Calculated properties

* Li4 Na2 O12 W3 (P-1, #2): DFT-r2SCAN highest Gamma-point phonon wavenumber of the calculated cell 960.0 1/cm, mixing energy relative to Li2WO4 and Na2WO4 in the R-3 structure 11.43 meV per atom
* In1 P1 Sr1 (P3m1, #156), Zn-on-In substitution, 1/9 substitution: LAK (remark: doubtful: it includes the strain energy of another functional's geometry) substitutional energy 0.85 eV
* Ba3 Ca1 O4 (Pm-3m, #221): DFT-HSE06 Hill-averaged shear modulus G_H 42.57 GPa, isotropic Young's modulus in the Voigt–Reuss–Hill (VRH) scheme 108.7 GPa, ν (Hill average) 0.277, longitudinal wave speed c_L in a polycrystal 5.028 km s⁻¹, S-wave velocity of the polycrystalline material 2.793 km s⁻¹, Debye temperature derived from elastic moduli 343.3 K
* Ca3 Ga1 O1 (Pm-3m, #221), Si-on-Ga substitution, 1/7 substitution: DFT-r2SCAN length of lattice vector a 4.758 angstrom, mean dopant–neighbour distance over the 12 closest atoms 3.335 angstrom, change in average atomic volume -0.762 %